Calculated properties

MACE-MPA-0+D3(BJ) (machine-learned potential) run on antimony pentachloride [P63/mmc, no. 194] finished: formation energy = -0.89 eV/atom
RPA@PBEsol run on NiV [P4/mmm, no. 123] (remark: doubtful: it includes the strain energy of another functional's geometry) finished: formation energy = -0.16 eV/atom
optB86b-vdW run on Pt2Ca3Sr2 [C2/m, no. 12] (remark: doubtful: it includes the strain energy of another functional's geometry) finished: formation energy = -0.65 eV/atom
vdW-DF-cx run on MnMgSTe [P4/mmm, no. 123] (remark: not the ground state; doubtful: it includes the strain energy of another functional's geometry) finished: formation energy = -0.63 eV/atom
SCAN run on ReWMoTaSe8 [Pmm2, no. 25] (remark: doubtful: it includes the strain energy of another functional's geometry) finished: formation energy = -0.54 eV/atom
r²SCAN-L run on PbAsSe [Pnna, no. 52] (remark: doubtful: it includes the strain energy of another functional's geometry) finished: formation energy = -0.06 eV/atom
PBEsol run on Zn3Rh4As [I4/mmm, no. 139] finished: formation energy = -0.45 eV/atom
PBEsol run on ScAuTe2 [I-42d, no. 122] finished: formation energy = -0.54 eV/atom
MACE-MPA-0 (machine-learned potential) run on BaSrAl4Te4Se4 [C222] finished: formation energy = -1.08 eV/atom
WC run on CaBa2B2O6 [R-3m, no. 166] (remark: doubtful: it includes the strain energy of another functional's geometry) finished: formation energy = -2.91 eV/atom
RPA@PBEsol run on Fe5Ge [P-3m1, no. 164], FM (remark: doubtful: it includes the strain energy of another functional's geometry) finished: formation energy = -0.04 eV/atom
HSE06 run on YScZnIn [P-43m] (remark: doubtful: it includes the strain energy of another functional's geometry) finished: formation energy = -0.48 eV/atom
LDA run on AlZnNi4Ti2 [P-3m1, no. 164] finished: formation energy = -0.49 eV/atom
r²SCAN run on SbGaS2Se [Cmc21] (remark: doubtful: it includes the strain energy of another functional's geometry) finished: formation energy = -0.51 eV/atom
TM run on ZrPdAuTl [F-43m] finished: formation energy = -0.40 eV/atom
r²SCAN run on ZnRb2S2 [Ibam, no. 72] finished: formation energy = -1.26 eV/atom
LDA run on Y4N2STeSe [P-1], P-1 order with 80% unlike pairs (remark: doubtful: it includes the strain energy of another functional's geometry) finished: formation energy = -1.96 eV/atom
SCAN run on Al4N3P [Cm, no. 8] (remark: doubtful: it includes the strain energy of another functional's geometry) finished: formation energy = -1.17 eV/atom
r²SCAN run on orthorhombic osmium diboride [Pmmn, no. 59] finished: formation energy = -0.22 eV/atom
HSE06 run on Li2MgSiSe4 [I-42m, no. 121] finished: formation energy = -1.10 eV/atom
TPSS run on NbPbCaNaO6 [F-43m, no. 216] finished: formation energy = -1.97 eV/atom
vdW-DF-cx run on PbGe2H6 [C2/m, no. 12] (remark: doubtful: it includes the strain energy of another functional's geometry) finished: formation energy = 0.24 eV/atom
optB86b-vdW run on AuPF6 [C2/c] (remark: doubtful: it includes the strain energy of another functional's geometry) finished: formation energy = -2.02 eV/atom
r²SCAN+SOC run on Pb3Ru2La3 [C2/m, no. 12] finished: formation energy = -0.56 eV/atom